Computed values

We ran DD-RSH-CAM on Ca2AuO2Br (R-3m) (biaxially strained by -4.5% in the (0001) plane) and found that its calculated lowest direct band-gap energy E_dir is 4.847 eV. When Sn6SiO8 (F-43m) (under +1.12% shear between [110] and [001]) is calculated with DFT (r2SCAN), the calculated lowest direct band-gap energy E_dir is 2.232 eV. We ran SOGGA on Ca2IrH5 (I4mm) (remark: doubtful) and found that its static dielectric constant ε0 is 13.7. We ran DFT-PBEsol on chalcopyrite MgSiAs2 (I-42d) and found that its V/N is 23.4 Å³ per atom. When Li4Sr3SnSiN6 (Cm) is calculated with DD-r2SCANH, the calculated lowest direct band-gap energy E_dir is 3.979 eV. We ran SevenNet-0 (machine-learned potential) on MgLaSn (I4/mmm) and found that its K0 is 48 GPa. When InAl3P2SbAs (Amm2) (under an applied pressure of 3 GPa) is calculated with PET-MAD-S 1.6 (machine-learned potential), the V/N is 23.4 Å³ per atom. We ran PBEsol+D3(BJ) on GeSe2O8 (C2/m) and found that its V/N is 13.8 Å³ per atom. When Sb2Se2Te (R-3m) (under an applied pressure of 3 GPa) is calculated with rev-vdW-DF2 (remark: doubtful: the gap is so narrow that the bands may be crossed or inverted), the calculated lowest direct band-gap energy E_dir is 0.021 eV. We ran DFT-PBEsol on wurtzite magnesium selenide (-0.75% uniaxial deformation along [11-20]) and found that its V/N is 26.1 Å³ per atom. We ran DFT-PBEsol on KHCl2 (I4/mcm) and found that its E_f is -1.34 eV/atom. When Sr2CaInC (P4/mmm) is calculated with hybrid DFT (HSE06), the softest optical mode frequency at q = 0 (negative if unstable) is 50.12 cm⁻¹. We ran DFT-PBEsol on ZrMo2O8 (Pmn21) (+2% uniaxial strain along [001], other dimensions held) and found that its total energy per atom referenced to zero strain is 2.362 meV atom⁻¹ and its uniaxial stress σ (positive in tension) is 1.958 GPa. We ran PET-OMAD-S (machine-learned potential) on HfSiC2 (Cm) and found that its E_f is -0.05 eV/atom. We ran vdW-DF3-opt2 on HgAlSF (P3m1) and found that its effective mass of electrons is 0.33 m₀. When Pb2Sn2S3Se (R-3m) is calculated with HISS+SOC (remark: doubtful: the gap is so narrow that the bands may be crossed or inverted), the calculated band gap is 0.09 eV. We ran PBEsol+D3(BJ) on HgAlAsSe (R3m) and found that its θD from the mean sound velocity is 222.3 K. We ran DFT-PBEsol on Ti2VZn (P4/mmm) and found that its c44 is 62.88 GPa, its Drude ħω_p (rms average over x, y and z) is 4.410 eV, its ab-plane unscreened plasma frequency is 4.680 eV, its c-axis Drude plasma frequency is 3.813 eV, its ρ × λ (directional average) is 7.819 10⁻¹⁶ Ω m² and its ρ0λ within the basal plane is 6.945 10⁻¹⁶ Ω m². When HfTi2V6Mn3 (Immm) (ε_biax = -3.6% in the (001) plane, all other strains zero) is calculated with hybrid DFT (HSE06), the calculated band gap is 0.00 eV. We ran DFT-PBEsol on TiAgCl6 (P-1) and found that its softest optical mode frequency at q = 0 (negative if unstable) is 40.48 cm⁻¹. We ran DFT-PBEsol on VNb2CN2 (I4/mmm) and found that its c33 is 391.1 GPa, its c44 is 113.1 GPa, its Poisson's ratio (Voigt–Reuss–Hill average) is 0.258, its vL (polycrystal) is 7.943 km s⁻¹, its polycrystalline transverse sound velocity is 4.537 km s⁻¹ and its θD from the mean sound velocity is 693.7 K. When Ga3N2P (I-4m2) is calculated with DFT (r2SCAN), the lattice parameter along the a axis is 3.428 Å, the c-axis length is 14.25 Å, the ρ_calc is 5.319 g/cc and the nearest-neighbor distance averaged over all atoms is 2.046 Å. When Mg3AlN3 (P4/mmm) is calculated with DFT-PBEsol, the c33 is 238.6 GPa, the c44 is 12.26 GPa and the Poisson's ratio (Voigt–Reuss–Hill average) is 0.361. We ran DFT (LDA) on WSSe (R3m) (under an applied pressure of 6 GPa) and found that its V/N is 16.7 Å³ per atom.